Simulation summary

At the r²SCAN+D3(BJ) level, VNbO4 (010) (space group P2_1/c, monoclinic) (4.7 Å film) shows an IP of 5.46 eV.

According to DFT (PBE), Al6P3Sb2As (100) (space group C2, monoclinic) (18.4 Å film) has an IP of 5.18 eV.

According to hybrid DFT (HSE06), a (100) surface slab of HfO2 (about 7 Å thick) has an IP of 6.85 eV.

At the PBE+D3(BJ) level, alpha-NaS (10-10) (17.5 Å film) shows an IP of 3.72 eV.

At the hybrid DFT (HSE06) level, a sheet of InSbSe3 (space group R3m) (1 layer) (remark: doubtful) shows an IP of 6.16 eV.

According to DFT (PBE), CdHgZnS3 (010) (space group Cm, monoclinic) (8.1 Å film) has an IP of 5.91 eV.

According to DFT (PBE), ordered Ga0.5Al0.5P (100) (space group P-4m2, tetragonal) (17.5 Å film) has an IP of 5.50 eV.

At the HSE06@PBE level, an isolated sheet of TaNbMo2O11 (space group R3m, rhombohedral) (1 layer) (remark: doubtful) shows an IP of 9.90 eV.

According to r²SCAN+D3(BJ), an isolated sheet of InTe (space group P-6m2, hexagonal) (3 layers) has an IP of 5.12 eV.

According to PBE+D3(BJ), a sheet of HfZrSe4 (space group C2/m) (1 layer) has an IP of 5.49 eV.

According to DFT (LDA), an isolated sheet of ordered GaSe0.5S0.5 (space group P6_3mc, hexagonal) (2 layers) (remark: doubtful) has an IP of 5.68 eV.

At the DFT (LDA) level, MgCd2SeTe2 (11-20) (space group P3m1, trigonal) (4.5 Å film) shows an IP of 5.91 eV.

At the DFT (PBE) level, alpha-CdSO4 (100) (9.9 Å film) shows an IP of 7.59 eV.

At the DFT (PBEsol) level, chalcopyrite MgSnAs2 (110) (6.5 Å film) shows an IP of 5.13 eV.

According to PBE+D3(BJ), theta-Al2O3 (110) (5.7 Å film) has an IP of 7.11 eV.

At the DFT (PBEsol) level, NbVO5 (010) (space group Cm, monoclinic) (9.3 Å film) shows an IP of 6.71 eV.

According to DFT (PBE), ordered Sc0.6In0.4N (010) (space group Immm, orthorhombic) (6.9 Å film) has an IP of 4.07 eV.

According to DFT (PBE), BaLaBi (010) (space group Imm2, orthorhombic) (5.2 Å film) has an IP of 2.42 eV.

At the r²SCAN+D3(BJ) level, an isolated sheet of Bi2Sb2S3Te3 (space group Cm, monoclinic) (2 layers) (remark: doubtful) shows an IP of 5.98 eV.

According to DFT (PBEsol), Sr2HfTiO6 (100) (space group I4/m, tetragonal) (8.4 Å film) has an IP of 6.16 eV.

According to DFT (PBE), GaNbC2 (10-10) (space group P6_3mc, hexagonal) (11.9 Å film) has an IP of 3.48 eV.

At the HSE06@PBE level, an isolated sheet of MoSSe (space group P-3m1, trigonal) (2 layers) shows an IP of 5.95 eV.

According to rev-vdW-DF2, an isolated sheet of BiSb5Te9 (space group Cm, monoclinic) (1 layer) has an IP of 5.23 eV.

According to PBEsol+D3, the (11-20) surface of InGaAlAs3 (space group P3m1) (8.3 Å film) has an IP of 5.13 eV.